With r²SCAN on r²SCAN+rVV10 geometries, we obtain for a surface Hf atom (bonded to 6 O, and to F of the adsorbate; 1.0 Å below the adsorbate-free surface's top heavy atom; one of 2 alike) beside intact adsorbed MoF6 on bare (001) surface of monoclinic HfO2 (coverage 0.95 per nm²) (remark: the surface is metastable, as it has a lower form; partly dissociated, with a bond stretched by over 18%; at best metastable, as a reacted form is lower; a bond of the surface opens) a Bader charge of Hf (ground state) of 2.63 e, a Bader charge of Hf (with the core hole, counting its charge) of 2.77 e and a range of the initial-state Hf 4f7/2 shifts over the like atoms (highest less lowest) of 0.26 eV.